## AbC BaC-stacked ZrSSe on SnS<sub>2</sub>, with ZrSSe ordered S-Zr-Se from the bottom, stacking sequence read from the bottom up, capital letters denote anions, lattice-matched by strain
DFT (LDA) results
remark: not checked against measurements
E − E(AbC AcB): -24.69 meV per unit cell
interlayer distance between facing atomic planes: 2.775 Å
potential step (top vacuum minus bottom vacuum): -67.9 mV
in-plane rigid-layer mode frequency: 20.3 cm⁻¹
LB mode frequency (rigid-layer approximation): 38.8 cm⁻¹

## bilayer of BiTeBr (Te-Bi-Br from the bottom) in AbC CbA stacking, stacking order: bottom → top, anions: uppercase
rev-vdW-DF2 results
remark: not checked against measurements; sensitive to the choice of valence shells
E − E(AbC AcB): 84.98 meV per unit cell
interlayer distance between facing atomic planes: 3.854 Å

## antiparallel bilayer in AbC BaC stacking made of CdI<sub>2</sub>-type ZnBr<sub>2</sub> lying on ZrS<sub>2</sub>, stacking sequence read from the bottom up, capital letters denote anions, lattice-matched by strain
optB86b-vdW results
remark: not checked against measurements; sensitive to the choice of valence shells
E − E(AbC AcB): 10.84 meV per unit cell
interlayer distance between facing atomic planes: 3.163 Å

## an antiparallel bilayer of CdCl2 on ZrSe2 midway between AbC AcB and AbC BaC stacking, sites lettered from the bottom, anions in capitals, strained to a common lattice
rev-vdW-DF2 results
remark: not checked against measurements; sensitive to the choice of valence shells
E − E(AbC AcB): 17.15 meV per unit cell
interlayer distance between facing atomic planes: 3.167 Å